First-principles data

compound  space group  system  method  remark  result
AlCu(0 0 1) surface  #59  15.5 Å thick layer  PBE+D4  -  mean density of states in a window of roughly ±0.2 eV centred on E_F 0.356 states/eV per atom
1T-TaS2  #164  -  LDA  -  mean density of states in a window of roughly ±0.2 eV centred on E_F 0.453 states/eV per atom; Fermi-surface average of v_F 5.750 10⁵ m/s
CoPtAl2(1 1 0) surface  #123  8.5 Å thick layer  LDA  -  mean density of states in a window of roughly ±0.2 eV centred on E_F 0.512 states/eV per atom; largest atomic spin magnetic moment 0.001 μ_B
B20 PtAl(0 0 1) surface  -  7.4 Å thick layer  WC  -  mean density of states in a window of roughly ±0.2 eV centred on E_F 0.318 states/eV per atom
CuO(1 0 1) surface  #131  5.0 Å thick layer  r2SCAN  -  mean density of states in a window of roughly ±0.2 eV centred on E_F 0.559 states/eV per atom
CdI2-type RhTe2(10-10) surface  -  10.2 Å thick layer  PBEsol  doubtful  mean density of states in a window of roughly ±0.2 eV centred on E_F 0.470 states/eV per atom
Sn3PtTe8  P-3m1  (10-10) surface, 11.1 Å film  r2SCAN  -  mean density of states in a window of roughly ±0.2 eV centred on E_F 0.568 states/eV per atom
CeTe3  #63  two-dimensional (2D) nanosheet, 1L nanosheet  PBE+D3(BJ)  doubtful  mean density of states in a window of roughly ±0.2 eV centred on E_F 1.603 states/eV per atom; spin polarisation in the vicinity of the Fermi level 82.24 %
SrAlGe(11-20) surface  #187  6.4 Å thick layer  r2SCAN+SOC  doubtful  mean density of states in a window of roughly ±0.2 eV centred on E_F 0.381 states/eV per atom
Mo(1 1 0) surface  -  13.4 Å thick layer  LDA (VWN)  -  mean density of states in a window of roughly ±0.2 eV centred on E_F 0.841 states/eV per atom
MnP-type NiSi  Pnma  (100) surface, 10.4 Å film  r2SCAN  -  mean density of states in a window of roughly ±0.2 eV centred on E_F 0.348 states/eV per atom
Pt2Al3(10-10) surface  #164  10.9 Å thick layer  PBEsol  -  mean density of states in a window of roughly ±0.2 eV centred on E_F 0.286 states/eV per atom
CuS2(1 0 0) surface  #58  4.7 Å thick layer  PBE  -  mean density of states in a window of roughly ±0.2 eV centred on E_F 0.653 states/eV per atom
HfN(10-10) surface  #194  5.5 Å thick layer  r2SCAN  doubtful  mean density of states in a window of roughly ±0.2 eV centred on E_F 0.232 states/eV per atom
LiGa3  Pm-3m  (111) surface, 7.0 Å film  SCAN  doubtful  mean density of states in a window of roughly ±0.2 eV centred on E_F 0.340 states/eV per atom
fluorite-type CoSi2(1 1 1) surface  #225  15.4 Å thick layer  LDA  -  mean density of states in a window of roughly ±0.2 eV centred on E_F 0.455 states/eV per atom